compound & system & method & remark & result \\
\hline
mono-F-terminated Si(100)-(2×1) (one F bonded to each dimer atom) & etch step (*Ge)SiF3 + HF(g) → *GeH + SiF4(g) (HF breaking the last Si-Ge back bond; once the site has reacted with 2 F2; Ge in place of two of the site's Si neighbours), lateral cell area of 1.18 nm² & HSE06-D3(BJ)//r2SCAN+rVV10 with a ωB97M-V cluster correction & r2SCAN+rVV10 missed its lab check on barriers; a barrierless path may exist; a higher saddle may lie on the way; a lower path may exist; other bonds change too; the saddle covers only a later part of the step; the saddle covers only part of the step & reverse activation energy from the adsorbed products 2.23 eV \\
a-SiO2 with 4.1 F atoms/nm² & etch step (*O)2SiF2 + HF(g) + NH3(g) → (*O)SiF3 + *OH + NH3(g) (HF breaking the Si-O back bond, with NH3 as the proton's relay), Si center, neighbors before reaction F (1.56 Å), F (1.58 Å), O (1.60 Å) and O (1.61 Å), scission of the 1.61 Å bond, 1.45 nm² cell & HSE06-D3(BJ)//r2SCAN+rVV10 with a ωB97M-V cluster correction & r2SCAN+rVV10 missed its lab check on barriers; a barrierless path may exist; a higher saddle may lie on the way; one patch of a glass that a learned potential made; one site of one small amorphous model; the saddle covers only a later part of the step; the saddle covers only part of the step; the surface is metastable, as it has a lower form & reverse activation energy relative to the adsorbed products 0.12 eV \\